DFT results

* Mg5AgIn4 [#123], (1 1 0)-oriented surface, film thickness 9.2 Å: GGA-PBEsol specific surface energy 0.72 J/m^2
* ordered Zr0.8Ti0.2Zn [#123], (1 1 0)-oriented surface, film thickness 9.2 Å: r²SCAN specific surface energy 1.86 J/m^2
* YAgSe2 [#164], (11-20)-oriented surface, film thickness 16.1 Å: MACE-MPA-0+D3(BJ) (machine-learned potential) specific surface energy 0.93 J/m^2
* ThNiSi [#109], (1 0 0)-oriented surface, film thickness 8.1 Å: GGA-PBEsol specific surface energy 1.84 J/m^2
* Ag3Cu4 [R-3m], (11-20) surface, 5.5 Å film: EAM (force field) specific surface energy 1.11 J/m^2
* Pt4NiAu [#123], (1 1 0)-oriented surface, film thickness 7.8 Å: r²SCAN+rVV10 (remark: doubtful: it includes the strain energy of another functional's geometry) specific surface energy 2.35 J/m^2
* Ti5Te4 [#87], (1 0 1)-oriented surface, film thickness 3.4 Å: vdW-DF3-opt1 (remark: doubtful: it includes the strain energy of another functional's geometry) specific surface energy 1.22 J/m^2
* ZnSiO3 [#160], (11-20)-oriented surface, film thickness 6.3 Å: r²SCAN specific surface energy -0.20 J/m^2